Computed values

Task: estimate the LDA on r²SCAN geometries result for the (0001) I3 (T2) stacking fault in hexagonal Y (#194) (remark: not checked against measurements).
Answer: fault energy per unit area -8.8 mJ/m²

Q: What does ωB97X-D3(BJ) give for gaseous CuI2⁻ (singlet, anion of: copper diiodide)?
A: The zero-point vibrational energy (ZPVE) is 0.035 eV.

Task: estimate the DFT-LDA result for tellurium-doped Hf0.5Zr0.5O2, antipolar orthorhombic phase (Pbca), dopant concentration 12.5% of cation sites (zero stress, one Hf14Zr14Te4O64 special quasirandom structure (SQS)) (remark: not checked against measurements).
Answer: E − E_Pca2_1 2.7 meV per formula unit

Q: What does ωB97M-V without VV10//ωB97X-D3(BJ) give for gaseous SnH2Me2 (name: dihydridodimethyltin) (remark: not checked against measurements)?
A: The mean static electronic polarizability ⟨α⟩ is 10.2 Å3.